formula & symmetry & case & method & remark & result \\
\hline
rhombohedral graphite (carbon) & - & P at a substitutional site, 1 out of 64 & r2SCAN+rVV10 & doubtful: the moment doesn't fit the electron count, so bands are partly filled on this k-mesh & total spin moment per cell 0.556 μ_B; maximum atom-resolved spin moment 0.033 μ_B \\
B6P3AsSb2 & Cm & Se substituting for Sb (site 2 of 2), 1 in 12 & PBEsol & doubtful & total spin moment per cell 0.105 μ_B; maximum atom-resolved spin moment 0.021 μ_B \\
gamma-gallium monoselenide & R3m & vanadium incorporated on the Ga sublattice (site 2 of 2), 7.14% V doping & LDA+U & - & total spin moment per cell 2.074 μ_B; maximum atom-resolved spin moment 2.368 μ_B \\
SrSeO₃ (strontium selenite) & Pnma & Sb incorporated on the Se sublattice, 25% Sb doping & LDA & doubtful & total spin moment per cell 0.187 μ_B; maximum atom-resolved spin moment 0.036 μ_B \\
BaWN₃ & P1 & O incorporated on the N sublattice (site 5 of 6), 1 out of 18 & r2SCAN & - & total spin moment per cell 1 μ_B; maximum atom-resolved spin moment 0.241 μ_B \\
Cr₃AgO₈ & P1̄ & neutral interstitial Cu, cell size N_atoms = 36 & PBEsol & doubtful: it relaxed to a cell whose proportions differ from the given one's by over 8% & total spin moment per cell 9.273 μ_B; maximum atom-resolved spin moment 2.157 μ_B \\
B20 cobalt monosilicide & - & Ni incorporated on the Si sublattice, 1 out of 16 & r2SCAN+rVV10 & doubtful: the moment doesn't fit the electron count, so bands are partly filled on this k-mesh & total spin moment per cell 5.556 μ_B; maximum atom-resolved spin moment 0.736 μ_B \\
Al₂PAs & P4̄m2 & neutral P vacancy, cell size N_atoms = 32 & WC & - & total spin moment per cell 0.927 μ_B; maximum atom-resolved spin moment 0.128 μ_B \\
Ca₂HgI₄ & R3̄m & neutral Ca-on-I antisite (site 1 of 2), cell size N_atoms = 28 & LDA & doubtful & total spin moment per cell 0.281 μ_B; maximum atom-resolved spin moment 0.102 μ_B \\
Ca₂GeO₄ (dicalcium germanate) & Fddd & Al incorporated on the Ge sublattice, 1 out of 6 & AM05 & - & total spin moment per cell 1 μ_B; maximum atom-resolved spin moment 0.189 μ_B \\
α-V2O5 & Pmmn & Te substituting for V, 1 in 8 & PBEsol+SOC & - & total spin moment per cell 0.997 μ_B; maximum atom-resolved spin moment 0.373 μ_B; maximum on-site orbital magnetic moment (absolute value) 0.003 μ_B \\
hexagonal digallium trisulfide & - & Ti incorporated on the Ga sublattice (site 1 of 2), 1 out of 12 & r2SCAN+rVV10 & - & total spin moment per cell 1 μ_B; maximum atom-resolved spin moment 0.794 μ_B \\